Computed values

Au-197 Mossbauer data on Nb4AuGaC2 (niobium gold gallium carbide) (P-6m2) was studied in r2SCAN, where its quadrupole splitting ΔEQ of Au equals -3.60 mm/s, its gold electric field gradient (Vzz) equals -33.9 ×10²¹ V/m² and its η of the EFG at Au equals 0.00.
Within r2SCAN+rVV10, Au-197 Mossbauer data on Cs6AuCl5 (cesium gold chloride) (C2/m) is found to have a quadrupole splitting ΔEQ of Au of -0.02 mm/s, a gold electric field gradient (Vzz) of -0.193 ×10²¹ V/m² and a η of the EFG at Au of 0.10.
Within r2SCAN, Ir-193 Mossbauer data on Y3IrO (yttrium iridium oxide) (Cmcm) is found to have a quadrupole splitting ΔEQ of Ir of 2.90 mm/s, an iridium electric field gradient (Vzz) of 18.6 ×10²¹ V/m² and a η of the EFG at Ir of 0.24.
Within r2SCAN, the 197Au Mössbauer spectrum of Mg2NiAu (P4/mmm) is found to have a quadrupole splitting ΔEQ of Au of -0.57 mm/s, a gold electric field gradient (Vzz) of -5.40 ×10²¹ V/m² and a η of the EFG at Au of 0.00.
Within r2SCAN, the 197Au Mössbauer spectrum of ScTiAu4Al2 (P4/mmm) is found to have a quadrupole splitting ΔEQ of Au of 0.23 mm/s, a gold electric field gradient (Vzz) of 1.96 ×10²¹ V/m² and a η of the EFG at Au of 0.88.
Au-197 Mossbauer data on Fe-Pd-Au compound FePd8Au2 (C2/m) was studied in r2SCAN, where its quadrupole splitting ΔEQ of Au equals -0.12 mm/s, its gold electric field gradient (Vzz) equals -1.04 ×10²¹ V/m² and its η of the EFG at Au equals 0.77.
Au-197 Mossbauer data on La-Rh-Au compound La6Rh3Au (P2_1/m) was studied in r2SCAN, where its quadrupole splitting ΔEQ of Au equals -1.25 mm/s, its gold electric field gradient (Vzz) equals -11.2 ×10²¹ V/m² and its η of the EFG at Au equals 0.53.
Within r2SCAN, the 193Ir Mössbauer spectrum of Sr2Ir2Ge2B (C2/m) is found to have a quadrupole splitting ΔEQ of Ir of 0.78 mm/s, an iridium electric field gradient (Vzz) of 4.97 ×10²¹ V/m² and a η of the EFG at Ir of 0.26.
Au-197 Mossbauer data on Ba6Au2HI3 (C2/m) was studied in r2SCAN+rVV10, where its quadrupole splitting ΔEQ of Au equals -0.28 mm/s, its gold electric field gradient (Vzz) equals -2.62 ×10²¹ V/m² and its η of the EFG at Au equals 0.15.
Within r2SCAN, Au-197 Mossbauer data on Hf-Au-Zn compound HfAu2Zn3 (P6/mmm) is found to have a quadrupole splitting ΔEQ of Au of -1.02 mm/s, a gold electric field gradient (Vzz) of -9.64 ×10²¹ V/m² and a η of the EFG at Au of 0.00.
Within r2SCAN, Au-197 Mossbauer data on Pd8AuSi2 (palladium gold silicide) (P1) is found to have a quadrupole splitting ΔEQ of Au of 1.04 mm/s, a gold electric field gradient (Vzz) of 9.63 ×10²¹ V/m² and a η of the EFG at Au of 0.30.
Within r2SCAN, Ir-193 Mossbauer data on Mn-Ir-Zn compound MnIrZn4 (Cmcm) is found to have a quadrupole splitting ΔEQ of Ir of -2.07 mm/s, an iridium electric field gradient (Vzz) of -13.4 ×10²¹ V/m² and a η of the EFG at Ir of 0.04.